compound & case & functional & intensity-weighted centroid of the harmonic frequencies [1/cm] \\
\hline
Si(110) slab with H atoms on the remaining surface sites & band of the bend of SiH bonded to three Si (4 modes per cell) at the reacting site before the step SiH3* → SiH* + H2(g) (at two bonded surface atoms (Ge-SiH3 and Ge-H)), cell area 1.3 nm² & rev-vdW-DF2 & 606 \\